First-principles data

Within Boltzmann equation in r2SCAN, Cs4ZnGa2SnTe8 (Cc) (temperature: 300) is found to have a mean lattice thermal conductivity in r2SCAN at 300 K of 0.25 W/(m K), a lattice thermal conductivity in its worst direction at 300 K by the Boltzmann equation in r2SCAN of 0.16 W/(m K), a ratio of the best direction's lattice thermal conductivity to the worst's at 300 K by the Boltzmann equation in r2SCAN of 1.82, a mean width of the phonons, as a share of their frequency, at 300 K by the Boltzmann equation in r2SCAN of 6.57 % and a share of the lattice thermal conductivity that is tunnelling between modes at 300 K by the Boltzmann equation in r2SCAN of 45.51 %.
SrTaS3 (Pnma, #62) was studied in PBEsol, where its bulk modulus equals 68 GPa.